zinc blende GeSi (F-43m, cubic), point defect Mn(Si), ordered model, neutral, 3 unpaired electrons by HSE06 (remark: rough, as its electronic state depends on the k-points) → distance from Mn to Ge (the nearest Ge) 2.48 Å, stretching force constant between Mn and Ge (the nearest Ge) 6.9 eV/Å², distance from Mn to Ge (the 2nd to 4th nearest Ge) 2.50 Å, stretching force constant between Mn and Ge (the 2nd to 4th nearest Ge) 5.2 eV/Å²